DFT results

| Formula | System | Method | Remark | Enthalpy at 298 K with respect to the infinitely separated reactants [kJ/mol] |
|---|---|---|---|---|
| gas-phase ligand-exchange intermediate (reactants MoF$_6$ + AlI$_3$, products MoF$_5$I + AlFI$_2$) | S = 0, new bonds formed and old bonds not yet broken | r²SCAN-D4//ωB97X-D3(BJ) | not checked against measurements | -36.2 |
| complex of TiHCl$_3$ with Al(CH$_3$)$_2$Cl formed when TiCl$_4$ and AlH(CH$_3$)$_2$ exchange ligands in the gas phase | singlet spin state | ωB97M-V//ωB97X-D3(BJ) | not checked against measurements | -91.9 |
| exit-channel complex of the gas-phase TiI4 + SiCl3 → TiI3 + SiCl3I abstraction | spin multiplicity 2 | ωB97M-V//ωB97X-D3(BJ) | not checked against measurements | -149.1 |
| the product complex of the gas-phase ligand exchange MoF5 + BH3 → MoHF4 + BH2F | doublet | ωB97M-V//ωB97X-D3(BJ) | not checked against measurements | -95.0 |
| gas-phase complex formed between MoCl$_5$ and (CH$_3$)$_3$CNH$_2$ before protolysis releases HCl and leaves Mo((CH$_3$)$_3$CNH)Cl$_4$ | S = 1/2 | PBE0-D3(BJ)//ωB97X-D3(BJ) | not checked against measurements | -114.5 |
| reactant complex of the gas-phase reaction HfCpCl3 + SiF(OH)(OSiH3)2 → Hf(OSiF(OSiH3)2)CpCl2 + HCl | singlet; second reactant: a molecular model of a silanol beside a fluoride; surface modeled: silica | PW6B95-D3(BJ)//ωB97X-D3(BJ) | not checked against measurements | -62.8 |
| complex of Ga(CH$_3$)$_2$Cl with BCl$_2$CH$_3$ formed when Ga(CH$_3$)$_3$ and BCl$_3$ exchange ligands in the gas phase | singlet spin state | PBE0-D3(BJ)//ωB97X-D3(BJ) | not checked against measurements | -133.6 |
| an intermediate of the gas-phase insertion RhH(CO)4 + SiH2 → Rh(SiH3)(CO)4 | singlet, with both the old and the new bonds | PBE0-D3(BJ)//ωB97X-D3(BJ) | not checked against measurements | -86.1 |
| precursor complex for gas-phase conversion of MoF$_6$ and Si(NH$_2$)$_4$ into Mo(NH$_2$)F$_5$ and SiF(NH$_2$)$_3$ | singlet; second reactant: a molecular model of an amino group; surface modeled: silicon nitride | PW6B95-D3(BJ)//ωB97X-D3(BJ) | not checked against measurements | -66.1 |
| product complex of the gas-phase protolysis Ru(C2H5)Cp(CO)2 + N2H4 → Ru(NH2NH)(C2H5)(CO)2 + CpH | singlet spin state | r²SCAN-D4//ωB97X-D3(BJ) | not checked against measurements | 45.4 |
| gas-phase ligand-exchange intermediate (reactants TiCl$_4$ + AlH(CH$_3$)$_2$, products TiHCl$_3$ + Al(CH$_3$)$_2$Cl) | S = 0, new bonds formed and old bonds not yet broken | PW6B95-D3(BJ)//ωB97X-D3(BJ) | not checked against measurements | -87.1 |
| reactant complex of the gas-phase oxidative addition Ru(CH3)Cp(CO) + SiH2Cl2 → Ru(SiH2Cl)(CH3)CpCl(CO) | singlet spin state | r²SCAN-D4//ωB97X-D3(BJ) | not checked against measurements | -185.5 |
| reactant complex of the gas-phase ligand exchange MoH2Cp2 + AlH3 → MoH3Cp + AlH2Cp | singlet spin state | PBE0-D3(BJ)//ωB97X-D3(BJ) | not checked against measurements | -100.9 |
| complex of MoH(O)Cl$_3$ with AlH$_2$Cl formed when MoOCl$_4$ and AlH$_3$ exchange ligands in the gas phase | singlet spin state | PBE0-D3(BJ)//ωB97X-D3(BJ) (ωB97X-V for some structures) | not checked against measurements | -208.2 |
| reactant complex (RC) for ScCl3 + (CH3)2NNH2 → Sc(CH3N(CH3)NH)Cl2 + HCl (protolysis, gas phase) | spin multiplicity 1 | ωB97M-V//ωB97X-D3(BJ) | not checked against measurements | -179.5 |
| product complex of the gas-phase reaction Hf(CH3O)(MeCp)2(CH3) + SiH(NH2)3 → HfH(CH3O)(MeCp)2 + Si(CH3)(NH2)3 | singlet; second reactant: a molecular model of a hydride on nitride; surface modeled: silicon nitride | ωB97M-V//ωB97X-D3(BJ) | not checked against measurements | -55.1 |
| reactant complex of the gas-phase reaction Al(CH3CH(CH3)O)(CH3)2 + SiH(OSiH3)3 → AlH(CH3CH(CH3)O)(CH3) + Si(CH3)(OSiH3)3 | singlet; second reactant: a molecular model of a hydride; surface modeled: silica | ωB97M-V//ωB97X-D3(BJ) | not checked against measurements | -96.2 |
| the product complex of the gas-phase ligand exchange MoF5 + Si2H6 → MoHF4 + SiH3SiH2F | doublet | ωB97M-V//ωB97X-D3(BJ) | not checked against measurements | -67.8 |
| reactant complex of the gas-phase reaction MoO2Br2 + Si(OH)2(OSiH3)2 → MoO2(OSi(OH)(OSiH3)2)Br + HBr | singlet; second reactant: a molecular model of a geminal silanol; surface modeled: silica | ωB97M-V//ωB97X-D3(BJ) | not checked against measurements | -45.0 |
| the reactant complex of the gas-phase reaction Al(CH3CH(CH3)O)(CH3)2 + HOSiH2OSiH2OH → Al(OSiH2OSiH2OH)(CH3)2 + CH3CH(CH3)OH | singlet; path: proton relay through the neighboring OH; second reactant: a molecular model of a pair of neighbouring silanols; surface modeled: silica | ωB97M-V//ωB97X-D3(BJ) | not checked against measurements | -113.6 |
| reactant complex of the gas-phase abstraction Ir(MeCp)(chd) + CH3 → Ir(cyclo[CH2CHCHCHCHCH])(MeCp) + CH4 | doublet; chd: 1,3-cyclohexadiene | PBE0-D3(BJ)//ωB97X-D3(BJ) | not checked against measurements | -5.3 |
| reactant complex of the gas-phase oxidative addition MoCp2 + Si2H6 → Mo(SiH3)2Cp2 | triplet multiplicity | ωB97M-V//ωB97X-D3(BJ) | not checked against measurements | -13.1 |
| product complex of the gas-phase reaction Al(CH3CH(CH3)O)(CH3)2 + HOSiH2OSiH2OH → Al(OSiH2OSiH2OH)(CH3)2 + CH3CH(CH3)OH | singlet; second reactant: a molecular model of a pair of neighbouring silanols; surface modeled: silica | r²SCAN-D4//ωB97X-D3(BJ) | not checked against measurements | -163.0 |
| the reactant complex of the gas-phase ligand exchange ScCl3 + SiH3N(CH3)2 → Sc(N(CH3)2)Cl2 + SiH3Cl | singlet | ωB97M-V//ωB97X-D3(BJ) | not checked against measurements | -154.0 |